Computed values

Crystal & Symmetry & Functional & Field gradient Vzz (Cl) [×10²¹ V/m²] & Field gradient's asymmetry (Cl) & Quadrupole coupling size (Cl) [MHz] & Highest NQR line (Cl) [MHz] \\
\hline
Cl6 Sr1 Tl1 U1 & P$\bar{3}$1c & r²SCAN+U & -3.34 & 0.58 & 6.60 & 3.48 \\